With rev-vdW-DF2, we obtain for cyclo-C(CH₃)(NCH₃)N(CH₃)Si adsorbed on Ni(111) (remark: a bond is so stretched that an adsorbate may be little more than its pieces; some starts fell apart, so it may be short-lived) a net atoms-in-molecules (AIM) charge of the adsorbate of 0.12 e, a work function shift on adsorption at 1 adsorbate per 0.85 nm² of -1.38 eV and a highest harmonic vibrational frequency of the adsorbate of 3003 cm-1.